NaBiTe2 [R-3m], no spin by r²SCAN -> density 6.13 g/cm³, cohesive energy 2.62 eV/atom
alpha-NbPt3 by r²SCAN -> density 18.00 g/cm³, energy above competing phases -77 meV/atom, cohesive energy 6.57 eV/atom, states at Fermi level 0.56 per eV per atom
PtAg6 [R-3m] by r²SCAN -> density 11.74 g/cm³, cohesive energy 3.25 eV/atom, states at Fermi level 0.25 per eV per atom
La6BiS4 [Cmcm], no spin by r²SCAN+rVV10 -> density 6.24 g/cm³, cohesive energy 5.65 eV/atom, states at Fermi level 0.801 per eV per atom
orthorhombic CrSeCl [No. 59] by r²SCAN+rVV10 -> density 4.31 g/cm³, energy above competing phases 21 meV/atom, cohesive energy 3.75 eV/atom
rhombohedral Bi3SbTe6 [No. 166] by r²SCAN+D4 -> density 7.21 g/cm³, energy above competing phases -2 meV/atom
cubic RhSbSe [No. 198] by r²SCAN+rVV10 -> density 8.46 g/cm³, energy above competing phases -133 meV/atom, cohesive energy 4.42 eV/atom; vs observed: density = 8.56 g/cm³ (pyrite type, 298 K, ordered, X-ray density)
cubic Fe8N [No. 225] by r²SCAN -> density 7.48 g/cm³, cohesive energy 4.60 eV/atom, states at Fermi level 1.04 per eV per atom; vs observed: Fe8N (I4/mmm): density = 7.5 g/cm³ (x-ray density)
triclinic InMo6Se4S4 [No. 1] by r²SCAN+rVV10 -> density 6.37 g/cm³, energy above competing phases 17 meV/atom, cohesive energy 4.81 eV/atom, states at Fermi level 0.45 per eV per atom
orthorhombic Cs2HgBr4 [No. 62] by r²SCAN -> density 4.46 g/cm³, energy above competing phases -1 meV/atom, cohesive energy 2.46 eV/atom
EuPd2Al [Pnma] by r²SCAN -> density 8.36 g/cm³, energy above competing phases 42 meV/atom, cohesive energy 4.29 eV/atom, states at Fermi level 0.71 per eV per atom
orthorhombic Cu2MgSiSe4 [No. 31] by r²SCAN -> density 4.69 g/cm³, energy above competing phases 13 meV/atom, cohesive energy 3.68 eV/atom; vs observed: density = 4.676 g/cm³ (orthorhombic, single crystal, calculated from X-ray cell)
monoclinic InAl2N3 [No. 8] by r²SCAN+rVV10 -> density 4.87 g/cm³, energy above competing phases 97 meV/atom, cohesive energy 5.16 eV/atom
Li5Ni7O12 [P1] by r²SCAN -> density 5.21 g/cm³, energy above competing phases 23 meV/atom, cohesive energy 4.58 eV/atom, states at Fermi level 0.16 per eV per atom
cubic Cs16Ag8Sc7InBr48 [No. 225] by HSEsol -> density 4.65 g/cm³, energy above competing phases 4 meV/atom
orthorhombic FeSiB [No. 58] by r²SCAN -> density 4.83 g/cm³, energy above competing phases 276 meV/atom, cohesive energy 5.13 eV/atom, states at Fermi level 0.08 per eV per atom
tetragonal HoCo2Si2 [No. 139] by r²SCAN -> density 7.90 g/cm³, energy above competing phases -95 meV/atom, states at Fermi level 0.42 per eV per atom
hexagonal TiWSi [No. 189] by r²SCAN -> density 9.59 g/cm³, energy above competing phases 97 meV/atom, cohesive energy 6.26 eV/atom, states at Fermi level 0.83 per eV per atom
rhombohedral Tl3SbS3 [No. 160] by r²SCAN+rVV10 -> density 7.11 g/cm³, energy above competing phases -10 meV/atom, cohesive energy 3.13 eV/atom
hexagonal DyRhIn [No. 189] by r²SCAN+rVV10 -> density 10.19 g/cm³, energy above competing phases 6 meV/atom, states at Fermi level 0.58 per eV per atom
tetragonal Pt2Si [No. 139] by r²SCAN+rVV10 -> density 15.13 g/cm³, energy above competing phases -74 meV/atom, cohesive energy 6.44 eV/atom, states at Fermi level 0.23 per eV per atom; vs observed: density = 15.196 g/cm³ (α, ZrH2 type, at 34 at.% Si, X-ray density)
monoclinic BaTh(PO4)2 [No. 15] by r²SCAN -> density 5.71 g/cm³, energy above competing phases -51 meV/atom, cohesive energy 6.34 eV/atom
hexagonal Sc6CdTe2 [No. 189] by r²SCAN+rVV10 -> density 5.16 g/cm³, energy above competing phases 47 meV/atom, cohesive energy 4.18 eV/atom, states at Fermi level 0.99 per eV per atom
rhombohedral Pb24CuSn7Te32 [No. 160] by r²SCAN+rVV10 -> density 7.67 g/cm³, energy above competing phases 17 meV/atom, cohesive energy 3.27 eV/atom, states at Fermi level 0.16 per eV per atom